{"formula": "SmCrS3", "sg": "Pnma", "xc": "r2SCAN shifted to the HSE06 gap", "remark": "4f levels left out", "calculated onset energy in excess of the band gap E_g [eV]": 0.64, "energy at which direct absorption first reaches 10 per micrometre [eV]": 2.18, "direct optical absorption coefficient α at λ = 589 nm [per μm]": 7.0, "photovoltaic efficiency limit of a 0.5 μm film from direct optical transitions [%]": 18.1}